Computed values

Within MACE-MPA-0 (machine-learned potential), PtPdNi2Ge4 (space group Pm) is found to have a lowest Γ-point phonon frequency excluding acoustic modes (imaginary reported as negative) of 66.41 cm⁻¹. trigonal Zr<sub>4</sub>In<sub>2</sub>CN (space group P-3m1) was studied in PET-OMat-S (machine-learned potential), where its lowest Γ-point phonon frequency excluding acoustic modes (imaginary reported as negative) equals 57.17 cm⁻¹. Within PET-MAD-S 1.6 (machine-learned potential), anti-ReO3 Cu<sub>3</sub>N (under uniaxial strain of -1.2% in the [001] direction) is found to have a lowest Γ-point phonon frequency excluding acoustic modes (imaginary reported as negative) of 76.89 cm⁻¹. ZnGeN2 (space group R3m) (at 10 GPa) was studied in DFT (PBEsol), where its lowest Γ-point phonon frequency excluding acoustic modes (imaginary reported as negative) equals 112.7 cm⁻¹. Within GFN1-xTB (tight binding), a sheet of WMoSe4 (+1.5% uniaxial strain in its plane, at right angles to a shortest lattice vector) is found to have a lowest Γ-point phonon frequency excluding acoustic modes (imaginary reported as negative) of 87.94 cm⁻¹. Within PET-OMAD-S (machine-learned potential), hexagonal MoSi<sub>2</sub> (under biaxial strain of +2.4% in the (0001) plane) is found to have a lowest Γ-point phonon frequency excluding acoustic modes (imaginary reported as negative) of 178.3 cm⁻¹. Within DFT (PBE), trigonal Ga<sub>2</sub>AlPAs<sub>2</sub> (space group P3m1) (under uniaxial strain of -2.4% in the [0001] direction) is found to have a lowest Γ-point phonon frequency excluding acoustic modes (imaginary reported as negative) of 57.99 cm⁻¹. Within DFT (PBE), rhombohedral CsKClI (space group R3m) ([1-100]–[0001] shear strain: +2.25%) is found to have a lowest Γ-point phonon frequency excluding acoustic modes (imaginary reported as negative) of 46.31 cm⁻¹, a mean electronic dielectric constant ε<sub>∞</sub> of 2.598 and a direction-averaged n(0) of 1.612. Within r2SCAN meta-GGA, trigonal ZrSiC<sub>2</sub> (space group P3m1) is found to have a lowest Γ-point phonon frequency excluding acoustic modes (imaginary reported as negative) of 20.73 cm⁻¹, a mean electronic dielectric constant ε<sub>∞</sub> of 11.54 and a direction-averaged n(0) of 3.398. Within DFT (PBE), trigonal LaLuO<sub>2</sub>S (space group P3m1) (under biaxial strain of +1.5% in the (0001) plane) is found to have a lowest Γ-point phonon frequency excluding acoustic modes (imaginary reported as negative) of 45.65 cm⁻¹. Within DFT (PBEsol), Cd4Se3Te (space group P3m1) (+3% uniaxial strain along [0001], other dimensions held) is found to have a lowest Γ-point phonon frequency excluding acoustic modes (imaginary reported as negative) of 26.31 cm⁻¹. Co2GeSi (space group P21) (+2.4% uniaxial strain along [001]) was studied in r2SCAN meta-GGA, where its lowest Γ-point phonon frequency excluding acoustic modes (imaginary reported as negative) equals 114.7 cm⁻¹. Within PET-MAD-S 1.6 (machine-learned potential), In2GaPAs2 (space group P3m1) is found to have a lowest Γ-point phonon frequency excluding acoustic modes (imaginary reported as negative) of 31.59 cm⁻¹. cubic SrTiO<sub>3</sub> (space group Pm-3m) (under uniaxial strain of -1% in the [001] direction) was studied in AM05, where its lowest Γ-point phonon frequency excluding acoustic modes (imaginary reported as negative) equals -106.1 cm⁻¹. orthorhombic SrCaHf<sub>2</sub>O<sub>6</sub> (space group Cmmm) was studied in DFT (PBE), where its lowest Γ-point phonon frequency excluding acoustic modes (imaginary reported as negative) equals -92.45 cm⁻¹. rock-salt ScN (+4.5% biaxial (001) strain at constant perpendicular cell length) was studied in SevenNet-0 (machine-learned potential), where its lowest Γ-point phonon frequency excluding acoustic modes (imaginary reported as negative) equals 141.1 cm⁻¹. Within PET-OMAD-S (machine-learned potential), orthorhombic InScAlAs<sub>3</sub> (space group Imm2) is found to have a lowest Γ-point phonon frequency excluding acoustic modes (imaginary reported as negative) of 42.99 cm⁻¹. Within PBE+D3(BJ), trigonal ZrMo<sub>2</sub>O<sub>8</sub> (space group P-3m1) (+1.5% biaxial (0001) strain at constant perpendicular cell length) is found to have a lowest Γ-point phonon frequency excluding acoustic modes (imaginary reported as negative) of 53.12 cm⁻¹, a mean electronic dielectric constant ε<sub>∞</sub> of 3.949, a direction-averaged n(0) of 1.987 and a birefringence n<sub>∥</sub> − n<sub>⊥</sub> relative to the optic axis of -0.206. Ag2Cu2OS (space group Cmm2) was studied in SevenNet-l3i5 (machine-learned potential) (remark: doubtful: it relaxed to a cell whose proportions differ from the given one's by over 8%), where its lowest Γ-point phonon frequency excluding acoustic modes (imaginary reported as negative) equals 36.83 cm⁻¹. Within SevenNet-0+D3(BJ) (machine-learned potential), rhombohedral Mg<sub>2</sub>SbBr (space group R3m) (remark: doubtful: it relaxed to a cell whose proportions differ from the given one's by over 8%) is found to have a lowest Γ-point phonon frequency excluding acoustic modes (imaginary reported as negative) of 35.49 cm⁻¹. trigonal GaAlNP (space group P3m1) was studied in PET-OMAD-S (machine-learned potential), where its lowest Γ-point phonon frequency excluding acoustic modes (imaginary reported as negative) equals 112.0 cm⁻¹. Within DFT (PBEsol), SiGe7 (space group P-43m) (+1.6% biaxial strain in the (111) plane) is found to have a lowest Γ-point phonon frequency excluding acoustic modes (imaginary reported as negative) of 73.35 cm⁻¹. Within PET-OMAD-S (machine-learned potential), monoclinic TlInN<sub>2</sub> (space group Cm) is found to have a lowest Γ-point phonon frequency excluding acoustic modes (imaginary reported as negative) of 51.37 cm⁻¹. wurtzite CdSe (space group P63mc) (+0.75% shear strain between [11-20] and [1-100]) was studied in bond-order (force field), where its lowest Γ-point phonon frequency excluding acoustic modes (imaginary reported as negative) equals 53.53 cm⁻¹.